| compound | symmetry | case | theory | remark | result |
|---|---|---|---|---|---|
| Sr2BiH2 | I4/mmm, no. 139 | - | GGA-PBEsol | without LO-TO splitting | maximum zone-center phonon frequency (no LO-TO splitting) 916 cm⁻¹ |
| NaBaSrO6I | F-43m, no. 216 | - | HSE06 hybrid DFT | doubtful | reciprocal of the direction-averaged inverse hole effective mass 1.683 m_0 |
| Mg2SnSiO6 | C2/m, no. 12 | - | rigid-ion Morse (force field) | - | K_0 169 GPa |
| Cu10AgAu | C2/m | - | r²SCAN+SOC | - | density of electronic states g(E) within roughly 0.4 eV on either side of the Fermi level 0.295 states/eV per atom |
| Rh3Pt3Au2Zn4 | I4/mmm | - | GGA-PBEsol | - | longitudinal wave velocity of the polycrystalline aggregate 4.352 km/s; shear sound speed (polycrystalline) 1.966 km/s; Debye temperature Θ_D from the average sound velocity 272.4 K |
| TaIrGe | F-43m, no. 216 | +2% biaxial strain in (110), no Poisson relaxation | GGA-PBEsol | - | ε_s 27.3 |
| Cd3Mn3S2Se4 | P-3m1, no. 164 | - | r2SCAN meta-GGA | not the ground state | K_0 76 GPa |
| In2Ga3AsSb4 | Imm2, no. 44 | - | r2SCAN meta-GGA | - | heat of formation -0.24 eV/atom |
| InGaAl2P4 | P-42m, no. 111 | - | r²SCAN+SOC | - | computed smallest valence-to-conduction band gap at the same k-point 1.886 eV |
| Mg3Zn2Se2Te3 | Imm2, no. 44 | - | GGA-PBEsol | doubtful | reciprocal of the direction-averaged inverse hole effective mass 0.355 m_0 |
| SnPt2S2Te3Se | Cm, no. 8 | - | rVV10 | - | heat of formation -0.36 eV/atom |
| C3Si2 | Imm2, no. 44 | - | HSE06 hybrid DFT | - | volume per atom 9.4 A^3/atom |
| NaAgZnSiTe4 | I-4, no. 82 | - | HISS | - | wavenumber of the lowest-lying optical phonon at the Brillouin zone centre (negative if imaginary) 28.41 cm⁻¹ |
| TiPtCu4 | F-43m, no. 216 | - | GGA-PBEsol | without LO-TO splitting | maximum zone-center phonon frequency (no LO-TO splitting) 393 cm⁻¹ |
| Hf2Ir2BiSb | P-4m2, no. 115 | - | DFT-LDA | - | volume per atom 20.5 A^3/atom |
| CdSiPBi | I212121, no. 24 | - | HSE06 hybrid DFT | - | volume per atom 26.6 A^3/atom |
| BaPdZnIn | R3m | - | DFT-LDA | without LO-TO splitting | maximum zone-center phonon frequency (no LO-TO splitting) 194 cm⁻¹ |
| Mn2InGa | P4/mmm, no. 123 | in the unit cell of Ti2InGa | r²SCAN+SOC | - | total magnetic moment per atom 1.89 μB per atom |
| Cs2MgPbSe4 | I-42m, no. 121 | in the unit cell of Cs2MgPbTe4 | MS-B86bl | - | computed smallest valence-to-conduction band gap at the same k-point 1.310 eV |
| Sc3Co6AlIn2 | C2/m, no. 12 | - | r2SCAN meta-GGA | - | wavenumber of the lowest-lying optical phonon at the Brillouin zone centre (negative if imaginary) 102.8 cm⁻¹ |
| NbVO5 | Ama2, no. 40 | - | HSE03 | - | volume per atom 20.1 A^3/atom |
| PNO | Cc, no. 9 | - | r2SCAN meta-GGA | - | computed electronic band gap 5.80 eV |
| RbLiAg2Te2 | P-3m1 | - | optB88-vdW | - | electron effective mass m* 0.11 m_0 |
| TaRh2Al | P4/mmm, no. 123 | in the unit cell of WRh2Al | r²SCAN+rVV10+SOC | - | density of electronic states g(E) within roughly 0.2 eV on either side of the Fermi level 0.435 states/eV per atom; ⟨v_F⟩ 6.705 10⁵ m/s |